Cd2Zn2Se3Te (C2, No. 5) ((001)-plane biaxial strain: +1%, cell clamped out of plane) was studied in PBEsol, where its hole effective mass (harmonic mean over directions) equals 0.150 m_0, its energy relative to the unstrained structure equals 1.623 meV per atom and its average in-plane stress (tensile positive) equals 1.168 GPa.